Calculations on Ag3Al [Pmm2] with PBEsol yield a volume of 16.3 Å³ per atom.
With PBEsol, we obtain for sodium diselenide (NaSe) [P6_3/mmc] a volume of 24.8 Å³ per atom.
Calculations on Ca2Pt3Au [R-3m] with vdW-DF-C09 yield a volume of 19.0 Å³ per atom.
Calculations on Mg2Cd4SeSTe4 [C2] with MS1 yield a volume of 28.6 Å³ per atom.
Calculations on Al4Si [I4/m] with TPSS yield a volume of 15.6 Å³ per atom.
With r2SCAN, we obtain for CaYbCo4Ge4 [Cmmm] a volume of 15.7 Å³ per atom.
Calculations on ordered In0.75Al0.25As [Pmm2] with MS0 yield a volume of 27.0 Å³ per atom.
Calculations on CsRbThGeS4 [P2/m] with MACE-MPA-0 (machine-learned potential) yield a volume of 30.0 Å³ per atom.
Calculations on Ca2Ti2SnSiO10 [C2] (+2.25% biaxial strain in the (010) plane) with rigid-ion Morse (force field) yield a volume of 13.1 Å³ per atom.
With r2SCAN, we obtain for Ba2LaTaO6 [P2_1/c] a volume of 16.2 Å³ per atom.
With r2SCAN, we obtain for Hg2Cd4SeTe5 [P3m1] a volume of 34.2 Å³ per atom.
With LDA, we obtain for CdHg3Se2Te2 [Cmm2] a volume of 30.3 Å³ per atom.
Calculations on SbNSe [P2_1/c] with rVV10 yield a volume of 31.7 Å³ per atom.
With SevenNet-l3i5+D3(BJ) (machine-learned potential), we obtain for Cs2Li2SnO4 [C2/m] a volume of 15.2 Å³ per atom.
Calculations on NiAs-type titanium arsenide (at 6 GPa) with LDA yield a volume of 16.0 Å³ per atom.
With HSE06, we obtain for Mo2RuNi [P4/mmm] a volume of 13.5 Å³ per atom.